Calculations on LiInSe2 (P4/mmm) with r2SCAN meta-GGA yield a density of states N(E) averaged over approximately EF ± 0.2 eV of 0.398 states/eV per atom, an average band velocity magnitude at EF of 2.872 10⁵ m/s and a relative total energy (Pna21 phase taken as zero) of 190.4 meV per atom.

Calculations on ordered Hf₀.₅Zr₀.₅N (P6̄m2) with rSCAN yield a density of states N(E) averaged over approximately EF ± 0.2 eV of 0.249 states/eV per atom.

With DFT (PBEsol), we obtain for Co2PtSi6 (Immm) (-2.25% biaxial strain in the (100) plane, other dimensions held) a density of states N(E) averaged over approximately EF ± 0.2 eV of 0.265 states/eV per atom, a strain energy per atom of 18.61 meV per atom and a mean in-plane stress (negative in compression) of -10.28 GPa.

Experiment gives TiSi2 (Fddd) a melting point of 1540 °C (C54 orthorhombic). With r2SCAN meta-GGA, we obtain for C54-TiSi₂ a density of states N(E) averaged over approximately EF ± 0.2 eV of 0.342 states/eV per atom and a melting point of 1746 K.

Calculations on Mo1 O4 Te1 (Cmmm) with DFT-LDA yield a density of states N(E) averaged over approximately EF ± 0.2 eV of 0.436 states/eV per atom, a spin polarization P close to the Fermi level of 40.44 % and a largest local spin magnetic moment μ_spin of 1.119 Bohr magnetons.

Calculations on C2 Ge2 Si3 Ta1 (P3m1) with DFT-LDA yield a density of states N(E) averaged over approximately EF ± 0.2 eV of 0.365 states/eV per atom.

With DFT (PBE), we obtain for niobium vanadium nitride (NbVN₂) (Pmm2) a density of states N(E) averaged over approximately EF ± 0.2 eV of 0.136 states/eV per atom, a modulus of rigidity (Hill average) of 224.5 GPa, a Young's modulus (Voigt–Reuss–Hill average) of 543.2 GPa, a Poisson's ratio (Voigt–Reuss–Hill average) of 0.210, a longitudinal sound velocity vl (polycrystalline) of 9.179 km s⁻¹ and a vt (polycrystal) of 5.561 km s⁻¹.

Calculations on ordered W₀.₆Mo₀.₄ (Fmmm) (ε_biax = -3.6% in the (100) plane, all other strains zero) with DFT-LDA yield a density of states N(E) averaged over approximately EF ± 0.2 eV of 0.509 states/eV per atom.